formula, symmetry, method, formation energy [eV per atom]
Al5Ca2, C2/m, r2SCAN, -0.27
Mn2YBaO6, C2/m, r2SCAN+U, -2.73
K3Zn2O4, C2/c, r2SCAN, -1.41
Cs2HoNp3O12, R-3m, r2SCAN, -2.97
AuPdLa, Cmcm, r2SCAN, -0.86
Ti4Nb4Ir, I4/mmm, r2SCAN, -0.23
GdKSiSe4, P21, r2SCAN+rVV10, -1.42
MnCu2K2Br6, C2/m, r2SCAN+U+rVV10, -1.14
Sr3Cu4Si4, Immm, r2SCAN, -0.38
In4Au2Sr3, C2/m, r2SCAN, -0.69
GaPt9Mn2, P4/mmm, r2SCAN, -0.49
VNb2B4, Immm, r2SCAN, -0.78